Calculated properties

1. a free-standing (100) film of 3 cation layers cut from rutile (P42/mnm) TiO2, bare: one-shot HSE06 on r²SCAN+rVV10 orbitals and geometries (remark: not checked against measurements; one-shot gaps come out too wide in this compound; the k-mesh can miss a band edge) average bulk-based EA of the two surfaces 4.67 eV
2. a free-standing (101) film of 8 cation layers cut from polar orthorhombic (Pca21) Hf0.5Zr0.5O2, polar axis c, Hf and Zr in alternate planes, at +3% biaxial strain, with 1 × (OH⁻ added on the positive face and H⁺ added on the negative face) per 39 Å² cell: HSE06 on r²SCAN+rVV10 geometries (remark: not checked against measurements; sensitive to the arrangement of H; the k-mesh can miss a band edge) bulk-based EA of the positively polarized surface 2.74 eV, electron affinity (EA) based on the bulk conduction band edge, on the face with negative polarisation charge 0.86 eV
3. a free-standing (110) film of 8 cation layers cut from monoclinic (P21/c) ZrO2, with 3 HCl taken up on each face per 39 Å² cell: r²SCAN+rVV10 (remark: not checked against measurements; sensitive to the arrangement of H; the k-mesh can miss a band edge) average bulk-based EA of the two surfaces 4.69 eV
4. 4-cation-layer unsupported (010) slab of polar Pmn2_1 HfO$_2$, hkl relative to a 3.4 Å × 5.1 Å × 3.8 Å cell, unpassivated: HSE06 on r²SCAN+rVV10 geometries (remark: not checked against measurements; the k-mesh can miss a band edge) average bulk-based EA of the two surfaces 3.24 eV
5. a free-standing (001) film of 5 cation layers cut from rutile (P42/mnm) SnO2, bare: HSE06 on r²SCAN+rVV10 geometries (remark: not checked against measurements; the k-mesh can miss a band edge) average bulk-based EA of the two surfaces 4.64 eV
6. a free-standing (001) film of 6 cation layers cut from θ (C2/m) Al2O3, indexed on a 11.8 × 2.9 × 5.6 Å cell, 2×1 cell, with 2 H2O taken up on each face per 34 Å² cell: one-shot HSE06 on r²SCAN+rVV10 orbitals and geometries (remark: not checked against measurements; sensitive to the arrangement of H; the k-mesh can miss a band edge) average bulk-based EA of the two surfaces 1.22 eV
7. freestanding AlN thin film with (11$\bar{2}$0) orientation and 3 cation layers derived from the wurtzite structure (P63mc), unpassivated: HSE06 on r²SCAN+rVV10 geometries (remark: not checked against measurements; the k-mesh can miss a band edge) average bulk-based EA of the two surfaces 0.78 eV